Simulation summary

Crystal	Space group	Case	Theory	Remark	Result
Cl6 Ge1 Li1 Na1 Pb1	R3, rhombohedral	-	vdW-DF3-opt2	-	electron effective mass 1.19 m₀
CdAl2S3Se	P1	Cl substituting for Se, 1 in 5	r²SCAN+D4	doubtful: it includes the strain energy of another functional's geometry	substitution energy E_sub 1.3 eV
Bi1 O8 Sc2 W1 (010)	Cmmm, orthorhombic	slab thickness = 6.9 Å	DFT (PBEsol)	doubtful	workfunction 6.1 eV
Ca1 Cd1 I4	C2/m, monoclinic	-	r²SCAN+D3(BJ)+SOC	-	volume per atom 38 Å^3/atom
C3 Nb1 Si2	Cm, monoclinic	B_C (next to 2 Nb and 2 Si), on 1 of 15 sublattice sites	PET-OMat-S (machine-learned potential)	-	substitution energy E_sub 0.6 eV
Fe1 Nb1 S5	P21/m, monoclinic	-	hybrid DFT (HSE06)	-	calculated energy band gap 0.0 eV
Be1 Hg4 Se5	I-4, tetragonal	-	DFT (r2SCAN)	-	a-axis lattice constant 9.395 Å; lattice constant c 5.987 Å
Al1 In1 O8 W2	P-3m1, trigonal	-	hybrid DFT (HSE06)	-	formation energy per atom -1.8 eV atom⁻¹
Ba1 F12 Rh2	P-1, triclinic	V_Rh (q = 0), vs. pure elements, 30 atoms/cell	HSE06+D3(BJ)	doubtful: it includes the strain energy of another functional's geometry	formation energy 11.3 eV
Mo8 Ti1 (010)	C2/m, monoclinic	slab thickness = 6.6 Å	DFT (r2SCAN)	-	calculated energy band gap 0.0 eV
Ir5 V1 (100)	Cmmm, orthorhombic	slab thickness = 5.7 Å	r²SCAN+SOC	-	workfunction 5.2 eV
Ga1 Yb1 (110)	Pm-3m, cubic	slab thickness = 7.5 Å	PET-OMat-S (machine-learned potential)	-	specific surface energy 1.0 J m-2